Simulation summary

Compound & Method & Remark & ΔH(298 K) of reaction [eV] \\
\hline
reaction 4/3 AlH3(N(CH3)3)(g) + MoBr4(g) → Mo(s) + 4/3 AlBr3(g) + 4/3 N(CH3)3(g) + 2 H2(g) & ωB97M(2) with measured sublimation enthalpies & the same calculation in ωB97M-V missed its lab check & -3.85 \\
reaction Rh(CH2CHCH2)(CO)2(g) + 1/2 NH3(g) → Rh(s) + 5/6 CH3CHCH2(g) + 1/2 HCN(g) + 2 CO(g) + 1/2 H2(g) & ωB97M-V with measured sublimation enthalpies & this method missed its lab check & 0.49 \\
the reaction RuCl2(CO)3(g) + H2O(g) → Ru(s) + 3 CO(g) + 1/2 O2(g) + 2 HCl(g) & ωB97M-V with measured sublimation enthalpies & this method missed its lab check & 3.06 \\